Calculated properties

AlBiO3 (space group C2/m), +2% biaxial strain in the (001) plane, other dimensions held | DFT-PBEsol | mean electron effective mass: 0.76 electron masses
Ga₂ZrO₅ (space group #63) | DFT-PBEsol | mean electron effective mass: 0.38 electron masses
SrPb₂SnTe₄ (space group #123), +1.5% shear strain between [110] and [001] | DFT-PBEsol | mean electron effective mass: 0.13 electron masses
alpha-cristobalite GeO₂ (space group #92), -0.8% uniaxial strain along [110] | DFT-PBEsol | mean electron effective mass: 0.45 electron masses
alpha-WCl₆, at 4.5 GPa | vdW-DF-C09 (remark: doubtful) | mean electron effective mass: 0.87 electron masses
AgZnNbO₄ (space group #82), +0.75% biaxial strain in the (001) plane | hybrid DFT (HSE06) | mean electron effective mass: 0.62 electron masses
SrAu₂GeS₂Se₂ (space group #18), P21212 order with 54% unlike pairs | DFT (r2SCAN) | mean electron effective mass: 0.45 electron masses
SrPbNb₄O₁₂ (space group #10), on the lattice of BaSrNb4O12 | DFT (r2SCAN) | mean electron effective mass: 0.95 electron masses
hexagonal BN | DFT (LDA) | mean electron effective mass: 0.48 electron masses
CS₂ (space group #64), at 3 GPa | HISS (remark: doubtful) | mean electron effective mass: 0.88 electron masses
CaSbO₃ (space group #148), on the lattice of CaBiO3 | DFT-PBEsol | mean electron effective mass: 0.48 electron masses
C8H7BrO2 (space group P-1), at 8 GPa | GAM | mean electron effective mass: 3.85 electron masses
Cs₅LiSbAs (space group #160) | hybrid DFT (HSE06) | mean electron effective mass: 0.20 electron masses
C₁₂H₁₂S₄ (space group #14) | HSE06+D3(BJ) (remark: doubtful: the cell isn't fully relaxed) | mean electron effective mass: 2.70 electron masses
Mg₂Al₂MnS₆ (space group #12) | PBEsol+SOC | mean electron effective mass: 0.69 electron masses
LaTlSeTe (space group #187) | DFT-PBEsol | mean electron effective mass: 0.94 electron masses